Computed values

The (113) surface of Ti3CuSi3 in Cmcm was studied in r2SCAN, where its surface energy γ equals 1.86 J m⁻². The (201) surface of Ni6IrZn3Ga2 in P1 (no spin) was studied in r2SCAN, where its surface energy γ equals 1.74 J m⁻².